Calculated properties

At the ωB97X-D3(BJ) level, gaseous HfF4(NH3)⁺ (doublet, in loosely held pieces, cation of: amminetetrafluorohafnium) shows a Hirshfeld charge on the Hf atom of 1.13 e, a least positive Hirshfeld charge on one F atom of -0.24 e, a most positive Hirshfeld charge on one F atom of -0.22 e, a Hirshfeld spin population on the Hf atom of 0.00 and a Hirshfeld spin population on each F atom of 0.00.
According to ωB97X-D3(BJ), gaseous Hf(OiPr)4 (name: tetraisopropoxohafnium) has a Hirshfeld charge on the Hf atom of 0.82 e and a Hirshfeld charge on each isopropoxo ligand of -0.21 e.
According to ωB97X-D3(BJ), gaseous HfCl2(OtBu) (name: (tert-butoxo)dichlorohafnium) has a Hirshfeld charge on the Hf atom of 0.58 e, a Hirshfeld charge on each Cl atom of -0.23 e, a Hirshfeld charge on the tert-butoxo ligand of -0.12 e, a Hirshfeld spin population on the Hf atom of 0.94, a Hirshfeld spin population on each Cl atom of 0.02 and a Hirshfeld spin population on the tert-butoxo ligand of 0.02.
According to ωB97X-D3(BJ), gaseous HfCp(NMe2)2 (name: (cyclopentadienyl)bis(dimethylamido)hafnium) has a Hirshfeld charge on the Hf atom of 0.47 e, a Hirshfeld charge on the cyclopentadienyl ligand of -0.09 e, a least positive Hirshfeld charge on one dimethylamido ligand of -0.19 e, a most positive Hirshfeld charge on one dimethylamido ligand of -0.18 e, a Hirshfeld spin population on the Hf atom of 0.81 and a Hirshfeld spin population on the cyclopentadienyl ligand of 0.14.
According to ωB97X-D3(BJ), gaseous HfCl3(NH2)⁻ (doublet, anion of: amidotrichlorohafnium) has a Hirshfeld charge on the Hf atom of 0.34 e, a least positive Hirshfeld charge on one Cl atom of -0.37 e, a most positive Hirshfeld charge on one Cl atom of -0.35 e, a Hirshfeld charge on the amido ligand of -0.27 e, a Hirshfeld spin population on the Hf atom of 0.88 and a Hirshfeld spin population on each Cl atom of 0.03.
At the ωB97X-D3(BJ) level, gaseous Hf(NMe2)2(OMe)⁺ (singlet, cation of: bis(dimethylamido)(methoxo)hafnium) shows a Hirshfeld charge on the Hf atom of 1.03 e, a least positive Hirshfeld charge on one dimethylamido ligand of 0.01 e, a most positive Hirshfeld charge on one dimethylamido ligand of 0.05 e and a Hirshfeld charge on the methoxo ligand of -0.10 e.
At the ωB97X-D3(BJ) level, gaseous HfCl3(OMe) (name: trichloro(methoxo)hafnium) shows a Hirshfeld charge on the Hf atom of 0.72 e, a Hirshfeld charge on each Cl atom of -0.20 e and a Hirshfeld charge on the methoxo ligand of -0.12 e.
According to ωB97X-D3(BJ), gaseous HfCl3(acac)⁻ (doublet, anion of: (acetylacetonato)trichlorohafnium) has a Hirshfeld charge on the Hf atom of 0.65 e, a least positive Hirshfeld charge on one Cl atom of -0.36 e, a most positive Hirshfeld charge on one Cl atom of -0.31 e, a Hirshfeld charge on the acetylacetonato ligand of -0.66 e, a Hirshfeld spin population on the Hf atom of 0.07 and a Hirshfeld spin population on each Cl atom of 0.01.